1. indium gallium selenide InGaSe$_{2}$ (space group P-3m1), 2D sheet, 2-layer: PBE+D3(BJ) mean NN distance 2.573 Å, thickness t measured between outermost atomic centres 13.30 Å, mean layer spacing 8.288 Å
2. (110) fluorite-type nickel disilicide surface, t$_{film}$ = 15.2 Å: PBEsol mean NN distance 2.298 Å, slab thickness d between the centres of the outermost atoms 13.35 Å, shortest interatomic distance d$_{min}$ 2.252 Å
3. (110) zircon-type bismuth orthovanadate surface, t$_{film}$ = 10.5 Å: PBE mean NN distance 1.817 Å, slab thickness d between the centres of the outermost atoms 9.806 Å, shortest interatomic distance d$_{min}$ 1.666 Å
4. (100) In$_{2}$BSb$_{3}$ surface (space group Imm2), t$_{film}$ = 6.3 Å: PBEsol mean NN distance 2.458 Å, slab thickness d between the centres of the outermost atoms 4.906 Å, shortest interatomic distance d$_{min}$ 2.237 Å
5. rock-salt TiN (space group Fm-3m), (001) surface, 10.6 Å film: PBE mean NN distance 2.082 Å, slab thickness d between the centres of the outermost atoms 8.637 Å, shortest interatomic distance d$_{min}$ 2.014 Å
6. Y2O3 (space group R-3c), (0001) surface, 12.5 Å film: PBEsol mean NN distance 2.171 Å, slab thickness d between the centres of the outermost atoms 11.10 Å, shortest interatomic distance d$_{min}$ 2.053 Å
7. (100) intermetallic AgCuIn$_{4}$ surface (space group I422), t$_{film}$ = 13.7 Å: PBE mean NN distance 2.809 Å, slab thickness d between the centres of the outermost atoms 12.51 Å, shortest interatomic distance d$_{min}$ 2.744 Å
8. (010) cesium lead tribromide surface (space group Pnma), t$_{film}$ = 6.7 Å: LDA mean NN distance 2.955 Å, slab thickness d between the centres of the outermost atoms 6.774 Å, shortest interatomic distance d$_{min}$ 2.779 Å